{"compound": "NbW3S4Te4", "space_group": "Pm", "method": "PBE+D3(BJ)", "density [g/cm³]": 8.410, "mean distance to the nearest neighbour [Å]": 2.529, "lattice constant a [Å]": 5.822, "lattice constant b [Å]": 3.301, "lattice constant c [Å]": 13.18, "β of the conventional cell [°]": 90.00}
{"compound": "Cs2PtCl5F", "space_group": "I4mm", "method": "r2SCAN+SOC", "formation energy [eV per atom]": -1.67}